Computed values

PBEsol+D3(BJ) gives Ag6BiPS6 (space group R3) a volume of 19.0 Å³ per atom.